O4 Sn2 Ti1 [P42/mbc], gap: HSE06, wavelength: 589, thickness: 500 by r²SCAN with independent particles and HSE06's gap → variation of the optical absorption onset with polarisation 0.57 eV, α at λ = 589 nm 1.46 per μm, maximum theoretical power conversion efficiency (PCE) of a solar absorber layer 500 nm thick 17.8 %, high-frequency dielectric constant ε∞ in the independent-particle approximation 6.00
Cu2 S5 Sr2 Zr1 [C2/m] by r²SCAN with independent particles and HSE06's gap → variation of the optical absorption onset with polarisation 0.16 eV, high-frequency dielectric constant ε∞ in the independent-particle approximation 7.55, maximum theoretical power conversion efficiency (PCE) of a solar absorber layer 500 nm thick 22.0 %, α at λ = 589 nm 3.18 per μm
orthorhombic Sr2Si [Pnma] by r²SCAN+rVV10 with independent particles and HSE06's gap → variation of the optical absorption onset with polarisation 0.67 eV, high-frequency dielectric constant ε∞ in the independent-particle approximation 12.55, maximum theoretical power conversion efficiency (PCE) of a solar absorber layer 500 nm thick 24.5 %, α at λ = 589 nm 52.47 per μm
Be1 P2 Sn1 [I-42d] by r²SCAN with independent particles and HSE06's gap → variation of the optical absorption onset with polarisation 0.09 eV, high-frequency dielectric constant ε∞ in the independent-particle approximation 9.50, maximum theoretical power conversion efficiency (PCE) of a solar absorber layer 500 nm thick 6.3 %, α at λ = 589 nm 0.02 per μm
β-magnesium molybdate [C2/m], gap: own, wavelength: 589, thickness: 500 by r²SCAN with independent particles and r²SCAN's gap → variation of the optical absorption onset with polarisation 0.18 eV, α at λ = 589 nm 0.00 per μm, maximum theoretical power conversion efficiency (PCE) of a solar absorber layer 500 nm thick 0.0 %, high-frequency dielectric constant ε∞ in the independent-particle approximation 4.11, constringence 19.8
GeSe2 [Fdd2], gap: HSE06, wavelength: 589, thickness: 500 by r²SCAN with independent particles and HSE06's gap → variation of the optical absorption onset with polarisation 0.03 eV, α at λ = 589 nm 0.00 per μm, maximum theoretical power conversion efficiency (PCE) of a solar absorber layer 500 nm thick 11.5 %, high-frequency dielectric constant ε∞ in the independent-particle approximation 6.58
Al2 O7 Si2 [C2/c], gap: G0W0, wavelength: 308, thickness: 500 by r²SCAN with independent particles and G0W0's gap → variation of the optical absorption onset with polarisation 0.32 eV, α at λ = 308 nm 0.00 per μm, maximum theoretical power conversion efficiency (PCE) of a solar absorber layer 500 nm thick 0.0 %, high-frequency dielectric constant ε∞ in the independent-particle approximation 2.44, constringence 113.6
Ga4 Ge1 Sb2 Se1 [I-42m] by r²SCAN with independent particles and G0W0's gap → variation of the optical absorption onset with polarisation 0.04 eV, high-frequency dielectric constant ε∞ in the independent-particle approximation 13.43, maximum theoretical power conversion efficiency (PCE) of a solar absorber layer 30 nm thick 6.6 %, α at λ = 589 nm 27.67 per μm
Ba3 Ga4 O9 [P-1], gap: HSE06, wavelength: 589, thickness: 500 by r²SCAN with independent particles and HSE06's gap → variation of the optical absorption onset with polarisation 0.20 eV, α at λ = 589 nm 0.00 per μm, maximum theoretical power conversion efficiency (PCE) of a solar absorber layer 500 nm thick 0.0 %, high-frequency dielectric constant ε∞ in the independent-particle approximation 3.11, constringence 42.8
Cd1 Ga9 Sb9 Se1 [R3m] by r²SCAN with independent particles and HSE06's gap → variation of the optical absorption onset with polarisation 0.08 eV, high-frequency dielectric constant ε∞ in the independent-particle approximation 12.50, maximum theoretical power conversion efficiency (PCE) of a solar absorber layer 500 nm thick 21.6 %, α at λ = 589 nm 11.98 per μm
Bi2 O5 Te1 [Aem2], gap: HSE06, wavelength: 589, thickness: 500 by r²SCAN with independent particles and HSE06's gap → variation of the optical absorption onset with polarisation 0.70 eV, α at λ = 589 nm 0.00 per μm, maximum theoretical power conversion efficiency (PCE) of a solar absorber layer 500 nm thick 0.8 %, high-frequency dielectric constant ε∞ in the independent-particle approximation 4.87, constringence 19.9
Mg2 Mn1 O6 W1 [R3] by r²SCAN+U with independent particles and r²SCAN+U's gap → variation of the optical absorption onset with polarisation 0.08 eV, high-frequency dielectric constant ε∞ in the independent-particle approximation 4.60, α at λ = 589 nm 0.00 per μm
chalcopyrite lithium gallium telluride, gap: HSE06, wavelength: 589, thickness: 500 by r²SCAN with independent particles and HSE06's gap → variation of the optical absorption onset with polarisation 0.18 eV, α at λ = 589 nm 0.00 per μm, maximum theoretical power conversion efficiency (PCE) of a solar absorber layer 500 nm thick 9.1 %, high-frequency dielectric constant ε∞ in the independent-particle approximation 6.68
orthorhombic lanthanum cuprate by r²SCAN+U with independent particles and r²SCAN+U's gap → variation of the optical absorption onset with polarisation 0.95 eV, high-frequency dielectric constant ε∞ in the independent-particle approximation 5.44, α at λ = 589 nm 4.52 per μm, maximum theoretical power conversion efficiency (PCE) of a solar absorber layer 30 nm thick 8.1 %; vs experimental value: electronic permittivity 5
In4 Mn1 S8 Zn1 [Cm] by r²SCAN+rVV10 with independent particles and HSE06's gap → variation of the optical absorption onset with polarisation 0.06 eV, high-frequency dielectric constant ε∞ in the independent-particle approximation 5.85, α at λ = 589 nm 0.08 per μm
Bi2 Fe4 O9 [Pbam], gap: own, wavelength: 700, thickness: 200 by r²SCAN+U with independent particles and r²SCAN+U's gap → variation of the optical absorption onset with polarisation 0.04 eV, α at λ = 700 nm 0.00 per μm, maximum theoretical power conversion efficiency (PCE) of a solar absorber layer 200 nm thick 6.6 %, high-frequency dielectric constant ε∞ in the independent-particle approximation 5.33
Be1 Cu2 Ge1 S4 [I-4], gap: HSE06, wavelength: 589, thickness: 500 by r²SCAN with independent particles and HSE06's gap → variation of the optical absorption onset with polarisation 0.18 eV, α at λ = 589 nm 0.00 per μm, maximum theoretical power conversion efficiency (PCE) of a solar absorber layer 500 nm thick 10.5 %, high-frequency dielectric constant ε∞ in the independent-particle approximation 6.82
Cd2 Hg2 Mg1 Te5 [I-4m2] by r²SCAN+rVV10 with independent particles and G0W0's gap → variation of the optical absorption onset with polarisation 0.07 eV, high-frequency dielectric constant ε∞ in the independent-particle approximation 8.10, maximum theoretical power conversion efficiency (PCE) of a solar absorber layer 30 nm thick 11.8 %, α at λ = 589 nm 10.64 per μm
magnesium orthogermanate (Mg2GeO4) [Cmc21], gap: HSE06, wavelength: 420, thickness: 500 by r²SCAN with independent particles and HSE06's gap → variation of the optical absorption onset with polarisation 0.41 eV, α at λ = 420 nm 0.00 per μm, maximum theoretical power conversion efficiency (PCE) of a solar absorber layer 500 nm thick 0.0 %, high-frequency dielectric constant ε∞ in the independent-particle approximation 3.17, constringence 63.8
In1 Se2 [C2/m] by r²SCAN with independent particles and HSE06's gap → variation of the optical absorption onset with polarisation 0.16 eV, high-frequency dielectric constant ε∞ in the independent-particle approximation 9.71, maximum theoretical power conversion efficiency (PCE) of a solar absorber layer 500 nm thick 13.8 %, α at λ = 589 nm 15.02 per μm
Ca1 Fe3 O12 Ti4 [Im-3] by r²SCAN+U with independent particles and r²SCAN+U's gap → variation of the optical absorption onset with polarisation 0.00 eV, high-frequency dielectric constant ε∞ in the independent-particle approximation 6.28, α at λ = 589 nm 5.35 per μm, maximum theoretical power conversion efficiency (PCE) of a solar absorber layer 50 nm thick 10.0 %
Ge2 O6 Ti1 [P42/mnm], gap: own, wavelength: 589, thickness: 500 by r²SCAN with independent particles and r²SCANh's gap → variation of the optical absorption onset with polarisation 0.31 eV, α at λ = 589 nm 0.00 per μm, maximum theoretical power conversion efficiency (PCE) of a solar absorber layer 500 nm thick 0.1 %, high-frequency dielectric constant ε∞ in the independent-particle approximation 4.54, constringence 25.1
lithium indium telluride (LiInTe2) [I-42d] by r²SCAN with independent particles and HSE06's gap → variation of the optical absorption onset with polarisation 0.05 eV, high-frequency dielectric constant ε∞ in the independent-particle approximation 6.64, maximum theoretical power conversion efficiency (PCE) of a solar absorber layer 500 nm thick 11.8 %, α at λ = 589 nm 0.00 per μm
As2 Ba2 Zn1 [Ibam] by r²SCAN with independent particles and HSE06's gap → variation of the optical absorption onset with polarisation 0.13 eV, high-frequency dielectric constant ε∞ in the independent-particle approximation 9.10, maximum theoretical power conversion efficiency (PCE) of a solar absorber layer 500 nm thick 26.2 %, α at λ = 589 nm 7.99 per μm
Mg1 P2 [Pna21], gap: HSE06, wavelength: 589, thickness: 500 by r²SCAN with independent particles and HSE06's gap → variation of the optical absorption onset with polarisation 0.14 eV, α at λ = 589 nm 0.00 per μm, maximum theoretical power conversion efficiency (PCE) of a solar absorber layer 500 nm thick 13.3 %, high-frequency dielectric constant ε∞ in the independent-particle approximation 6.80
Cu1 Ga1 Te4 Zn2 [I-42m] by r²SCAN with independent particles and HSE06's gap → variation of the optical absorption onset with polarisation 0.05 eV, high-frequency dielectric constant ε∞ in the independent-particle approximation 8.37, maximum theoretical power conversion efficiency (PCE) of a solar absorber layer 500 nm thick 21.4 %, α at λ = 589 nm 2.33 per μm
O6 Sc1 V2 [Cm] by r²SCAN+U with independent particles and r²SCAN+U's gap → variation of the optical absorption onset with polarisation 0.06 eV, high-frequency dielectric constant ε∞ in the independent-particle approximation 5.40, α at λ = 589 nm 4.08 per μm, maximum theoretical power conversion efficiency (PCE) of a solar absorber layer 50 nm thick 3.8 %
Cu2SiTe3 [Cc] by r²SCAN+rVV10 with independent particles and HSE06's gap → variation of the optical absorption onset with polarisation 0.16 eV, high-frequency dielectric constant ε∞ in the independent-particle approximation 12.59, maximum theoretical power conversion efficiency (PCE) of a solar absorber layer 500 nm thick 24.8 %, α at λ = 589 nm 22.91 per μm
Li1 Mo2 O4 [Imma] by r²SCAN+U with independent particles and r²SCAN+U's gap → variation of the optical absorption onset with polarisation 0.15 eV, high-frequency dielectric constant ε∞ in the independent-particle approximation 5.30, α at λ = 589 nm 7.07 per μm, maximum theoretical power conversion efficiency (PCE) of a solar absorber layer 50 nm thick 12.8 %
Mg8V5O16 [Cm] by r²SCAN+U with independent particles and r²SCAN+U's gap → variation of the optical absorption onset with polarisation 1.26 eV, high-frequency dielectric constant ε∞ in the independent-particle approximation 5.70, α at λ = 589 nm 1.92 per μm, maximum theoretical power conversion efficiency (PCE) of a solar absorber layer 30 nm thick 1.1 %
KCu5V3O13 [P-1] by r²SCAN+U with independent particles and r²SCAN+U's gap → variation of the optical absorption onset with polarisation 0.14 eV, high-frequency dielectric constant ε∞ in the independent-particle approximation 5.25, α at λ = 589 nm 3.47 per μm, maximum theoretical power conversion efficiency (PCE) of a solar absorber layer 30 nm thick 6.7 %
As4 Ga2 Mg1 Sn1 [I-42m], gap: HSE06, wavelength: 589, thickness: 500 by r²SCAN with independent particles and HSE06's gap → variation of the optical absorption onset with polarisation 0.04 eV, α at λ = 589 nm 5.88 per μm, maximum theoretical power conversion efficiency (PCE) of a solar absorber layer 500 nm thick 30.2 %, high-frequency dielectric constant ε∞ in the independent-particle approximation 10.26